substitutional Cu on an Mo site at the coincidence interface between tetragonal MoSi₂(110) and Si-terminated cubic 3C-SiC(111), substituting for Mo 3.4 Å from the interface plane, one solute atom per 0.71 nm², matched at 4:9 surface cells, rotated by 0.1°, SiC strained by -2% and -2.3% by r²SCAN (remark: not checked against measurements; an idealized interface, with no sites tried inside the SiC) -> segregation energy relative to a substitutional site in bulk MoSi₂ (negative = favorable segregation) -0.26 eV
B substituting for Si at the coincidence interface of tetragonal MoSi2(110) with Ti-terminated TiN(111), substituting on the most open Si site, one solute atom per 0.71 nm², matched at 4:9 surface cells, rotated by 0.1°, TiN strained by 0.9% and 0.6% by r²SCAN (remark: not checked against measurements; an idealized interface, with no sites tried inside the TiN) -> segregation energy relative to a substitutional site in bulk MoSi₂ (negative = favorable segregation) -0.21 eV
substitutional W on the Si sublattice at the (211) twin boundary in C11b MoSi₂, substituting for Si 1.9 Å from the boundary plane, one solute atom per 0.85 nm² by r²SCAN (remark: not checked against measurements) -> segregation energy relative to a substitutional site in bulk MoSi₂ (negative = favorable segregation) -1.27 eV
substitutional P on a Mo site at the tetragonal MoSi₂(110)/bilayer-graphene coincidence interface, substituting for Mo 1.6 Å from the interface plane, one solute atom per 0.71 nm², matched at 4:13 surface cells, rotated by 13.9°, graphene strained by 2.1% and 1.8% by r2SCAN+rVV10 (remark: not checked against measurements; an idealized interface, with no sites tried inside the graphene) -> segregation energy relative to a substitutional site in bulk MoSi₂ (negative = favorable segregation) -4.23 eV
Cu_Mo at the coincidence interface of tetragonal MoSi₂(110) with elemental Ti(0001), substituting on the most open Mo site, one solute atom per 0.71 nm², matched at 4:9 surface cells, rotated by 0.1°, Ti strained by 2.8% and 2.5% by r²SCAN (remark: not checked against measurements; an idealized interface, with no sites tried inside the Ti) -> segregation energy relative to a substitutional site in bulk MoSi₂ (negative = favorable segregation) -2.61 eV
Mn substituting for Mo at the coincidence interface of tetragonal MoSi2(110) with O-terminated α-quartz SiO2(0001), one solute atom per 1.59 nm², matched at 9:7 surface cells, rotated by 19°, SiO2 strained by 4.4% and 4% by GGA-PBEsol (remark: not checked against measurements; an idealized interface, with no sites tried inside the SiO2; the partner has distorted) -> solute segregation energy to the energetically preferred site from a substitutional site in bulk MoSi₂ (negative if bound) -1.04 eV